Simulation summary

formula & symmetry & case & functional & remark & result & lab value \\
\hline
CsTiO₆I & P312 & (0001) in-plane biaxial strain of -3%, no out-of-plane cell relaxation & DFT (PBEsol) & - & computed smallest direct gap 2.212 eV & - \\
CsRbSr₂Bi₂ & P4mm & - & DFT (PBEsol) & - & formation energy -0.71 eV per atom & - \\
Ga₂Se₂Te & C2/m & - & BEEF-vdW & - & density of states within about 0.4 eV of the Fermi level 0.522 states/eV per atom & - \\
Pt₃Cd & P4/mmm & cell parameters taken from Pt₃Au & HSE06 hybrid DFT & - & computed band gap 0.00 eV & - \\
Sr₂PAt & R-3m & - & HSE03 & - & computed band gap 2.23 eV & - \\
1T-TaSe₂ & P-3m1 & [1-100] axis strained uniaxially by +2% & rev-vdW-DF2 & without LO-TO splitting & highest zone-center phonon frequency 256 cm⁻¹ & - \\
CaNiZnAl2 & I4mm & - & DFT (PBEsol) & - & lowest optical phonon at the zone centre (negative if imaginary) 125.5 cm⁻¹ & - \\
Ti₃TaC & Pm-3m & - & SevenNet-l3i5 (machine-learned potential) & without LO-TO splitting & highest zone-center phonon frequency 522 cm⁻¹ & - \\
Fe6Co4NiPd & C2/m & - & r2SCAN meta-GGA & doubtful: it relaxed to a cell whose proportions differ from the given one's by over 8% & lowest optical phonon at the zone centre (negative if imaginary) -108.3 cm⁻¹ & - \\
Ba₂Cu₃AgO₄ & C2/m & - & HSE06 hybrid DFT & - & lattice constant a 11.57 Å; lattice constant b 5.704 Å; lattice constant c 5.925 Å; density 6.145 g/cm³; mean distance to the nearest neighbour 2.004 Å; β of the conventional cell 118.3 ° & - \\
IrB₂ & P6₃/mmc & - & rev-vdW-DF2 & - & density of states within about 0.2 eV of the Fermi level 0.400 states/eV per atom & - \\
LiLa2AuO2Se2 & P-4m2 & - & ωB97X & - & computed band gap 6.91 eV & - \\
Ta₂MoPd & Fm-3m & - & DFT (PBEsol) & - & elastic constant C44 99.37 GPa; Drude plasma energy (mean over directions) 5.787 eV; resistivity times mean free path, ρλ (mean over directions) 6.605 10⁻¹⁶ Ω m²; Poisson's ratio (Hill average) 0.369; longitudinal speed of sound in a polycrystal 4.749 km/s; transverse speed of sound in a polycrystal 2.162 km/s & - \\
Hf₃TiC₄ & I4/mmm & - & DFT (PBEsol) & - & volume 11.7 Å³ per atom & - \\
Rb₂HfCl₄Br₂ & I4/m & - & HSE06 hybrid DFT & - & lowest optical phonon at the zone centre (negative if imaginary) 30.27 cm⁻¹ & - \\
GeSe2O6 & P21/c & - & r2SCAN meta-GGA & without LO-TO splitting & highest zone-center phonon frequency 856 cm⁻¹ & - \\
La₃P₂O & Immm & - & r2SCAN meta-GGA & - & density of states within about 0.2 eV of the Fermi level 0.281 states/eV per atom & - \\
WTiSi₄ & P4/nmm & - & r2SCAN meta-GGA & - & density 6.946 g/cm³; mean distance to the nearest neighbour 2.607 Å; lattice constant a 3.197 Å; lattice constant c 16.10 Å; mean distance from the Ti site to its 10 nearest neighbours 2.672 Å & - \\
CuAl2-type AgIn₂ & - & (110) in-plane biaxial strain of -4.5%, no out-of-plane cell relaxation & HSE06 hybrid DFT & - & density of states within about 0.2 eV of the Fermi level 0.267 states/eV per atom; energy relative to the unstrained cell 40.06 meV/atom; mean in-plane stress, positive in tension -7.555 GPa & - \\
alpha-NaN₃ & - & - & TPSS & doubtful: it includes the strain energy of another functional's geometry & energy relative to the R-3m structure 5.31 meV/atom & - \\
MgPb₃Se₃Te & R3m & - & DFT-LDA & - & volume 29.3 Å³ per atom & - \\
ZrTi₂Pt₃Si₃ & P3m1 & - & SCAN+rVV10 & - & mean electron effective mass 0.50 electron masses & - \\
Ta₄SnC₂P & P-6m2 & - & MACE-MPA-0 (machine-learned potential) & - & bulk modulus 220 GPa & - \\
Nb₃W₂ & R-3m & - & PET-OMAD-S (machine-learned potential) & - & shear modulus (Hill average) 58.15 GPa; Young's modulus (Hill average) 158.8 GPa; elastic constant C11 272.9 GPa; elastic constant C12 159.4 GPa; elastic constant C13 161.5 GPa; elastic constant C33 263.9 GPa & - \\
TaNbCo₆ & P4/mmm & - & DFT (PBEsol) & - & lowest optical phonon at the zone centre (negative if imaginary) 140.9 cm⁻¹; resistivity from phonons at 300 K (in the basal plane) 11.03 μΩ cm; resistivity from phonons at 300 K (along c) 11.72 μΩ cm; electron-phonon coupling constant λ 0.184; electrons' mean free path at 300 K 9.807 nm & - \\
CsAcF₄ & P4/mmm & [001] axis strained uniaxially by +1% & HSEsol & - & computed smallest direct gap 8.152 eV & - \\
NbW₃ & Immm & - & r2SCAN meta-GGA & - & volume 16.4 Å³ per atom & - \\
NiSn₂ & I4/mcm & - & PBEsol+DMFT & - & largest lasting moment of a d shell in the paramagnet 0.032 μB; largest instantaneous moment of a d shell 0.949 μB; mass enhancement of the quasiparticles 1.150 & - \\
Li₃Hf₂ZrSe₆ & P-31m & - & DFT (PBEsol) & - & computed band gap 0.00 eV & - \\
LiCdP & P6₃mc & - & HSE06 hybrid DFT & - & computed band gap 1.16 eV & LiCdP (half-Heusler, F-43m): band gap = 1.3 eV \\
InGaSSe & P3m1 & - & CAM-B3LYP & - & computed smallest direct gap 3.852 eV & - \\
CsRb₅C₂O₆F₂ & Pm & - & DFT-LDA & doubtful & hole mass (harmonic mean over directions) 4.357 m_e & - \\